Calculated properties

DFT (LDA) gives a neutral interstitial H atom in YSc2N3 [#164] (24-atom cell) a density of electronic states g(E) within roughly 0.4 eV on either side of the Fermi level of 0.084 states/eV per atom. DFT (LDA) predicts that a Mn dopant on a Ni site in Ni2SbTe2 [#194] (25% Mn) has a density of electronic states g(E) within roughly 0.4 eV on either side of the Fermi level of 0.585 states/eV per atom, a spin polarization near the Fermi level of -4.60 %, a total spin moment m_s of the cell of 3.442 μB and a largest atomic spin magnetic moment of 3.605 μB. DFT (LDA) gives Ta substituting for Nb (next to 1 C and 5 N) in Nb3CN2 [I4/mmm] (16.7% Ta) (remark: doubtful) a density of electronic states g(E) within roughly 0.4 eV on either side of the Fermi level of 0.463 states/eV per atom. DFT-PBEsol predicts that a neutral vacant S site in TaSnS2 [#194] (32-atom cell) (remark: doubtful) has a density of electronic states g(E) within roughly 0.4 eV on either side of the Fermi level of 0.275 states/eV per atom. DFT-PBEsol predicts that CoAl [#166] has a density of electronic states g(E) within roughly 0.4 eV on either side of the Fermi level of 0.922 states/eV per atom, a spin polarization near the Fermi level of -26.09 % and a largest atomic spin magnetic moment of 0.602 μB. rev-vdW-DF2 predicts that ordered Hf0.5Zr0.5SeTe [#164] (remark: doubtful) has a density of electronic states g(E) within roughly 0.4 eV on either side of the Fermi level of 0.265 states/eV per atom. DFT (LDA) gives TiMoCo [#46] a density of electronic states g(E) within roughly 0.4 eV on either side of the Fermi level of 1.077 states/eV per atom. DFT-PBE gives a Mn dopant on a Co site in YCoGa5 [#123] (1 in 4) a density of electronic states g(E) within roughly 0.4 eV on either side of the Fermi level of 0.380 states/eV per atom, a spin polarization near the Fermi level of -8.81 %, a total spin moment m_s of the cell of 1.12 μB and a largest atomic spin magnetic moment of 1.478 μB. DFT-PBEsol gives a S dopant on a C site in VNbC2 [#187] (1 in 18) a density of electronic states g(E) within roughly 0.4 eV on either side of the Fermi level of 0.739 states/eV per atom. revPBE predicts that a neutral vacant C site (site 3 of 3) in TaC [#186] (36-atom cell) has a density of electronic states g(E) within roughly 0.4 eV on either side of the Fermi level of 0.426 states/eV per atom. r2SCAN+rVV10 predicts that zincblende MnN has a density of electronic states g(E) within roughly 0.4 eV on either side of the Fermi level of 0.723 states/eV per atom. optB88-vdW predicts that a Sb dopant on a S site (next to 3 Ta) in MoTaS4 [#187] (1 in 16) has a density of electronic states g(E) within roughly 0.4 eV on either side of the Fermi level of 0.314 states/eV per atom.